First-principles data

compound & symmetry & functional & ΔH$_{f}$ [eV per atom] \\
\hline
Ca3Hf2NbN6 & C2/m & r²SCAN & -1.67 \\
ordered KBr$_{0.75}$Cl$_{0.25}$ & Pm$\bar{3}$m & r2SCAN+rVV10 & -2.05 \\
BaNiPdGe$_{2}$ & I$\bar{4}$m2 & r²SCAN & -0.56 \\
Ta2NiAs & P21/m & r²SCAN & -0.46 \\